{"formula": "Y3Te2S2", "sg": "P-1", "case": "neutral Y vacancy (next to 3 S and 3 Te), 35-atom cell", "xc": "SOGGA", "density of states within about 0.4 eV of the Fermi level [states/eV per atom]": 0.186}
{"formula": "Ni6In2C", "sg": "Fm-3m", "case": "neutral In vacancy, 36-atom cell", "xc": "r2SCAN", "density of states within about 0.4 eV of the Fermi level [states/eV per atom]": 0.484}
{"formula": "Sr5Al6", "sg": "P-6m2", "case": "Ba substituting for Sr (14-fold site), 1 in 20", "xc": "r2SCAN", "density of states within about 0.4 eV of the Fermi level [states/eV per atom]": 0.548}
{"formula": "skutterudite Os₄LaAs₁₂", "xc": "PBEsol", "density of states within about 0.4 eV of the Fermi level [states/eV per atom]": 0.563}
{"formula": "Zr6PtPd", "sg": "Pm-3", "case": "neutral Pt vacancy, 32-atom cell", "xc": "PBEsol", "density of states within about 0.4 eV of the Fermi level [states/eV per atom]": 1.168}
{"formula": "2H-TaS2", "sg": "P63/mmc", "case": "Rh substituting for Ta, 1 in 8", "xc": "HSE06+D3(BJ)", "remark": "doubtful: the cells may differ in a second way, such as a distortion that only some of them made, so their differences needn't come from the stated change", "density of states within about 0.4 eV of the Fermi level [states/eV per atom]": 0.252}
{"formula": "Ag₂NiCo₅", "sg": "Cm", "case": "gold atom occupying a silver lattice site (AuAg) (next to 2 Ag and 11 Co), 1/6 substitution", "xc": "PBEsol", "density of states within about 0.4 eV of the Fermi level [states/eV per atom]": 1.055, "spin polarisation near the Fermi level [%]": -67.26, "net spin moment of the cell [μB]": 26.65, "largest spin moment on one atom [μB]": 1.712}
{"formula": "Pt₉Hf₂Sc", "sg": "P4/mmm", "case": "zirconium atom occupying a hafnium lattice site (ZrHf), 1/8 substitution", "xc": "r2SCAN", "remark": "doubtful", "density of states within about 0.4 eV of the Fermi level [states/eV per atom]": 0.356}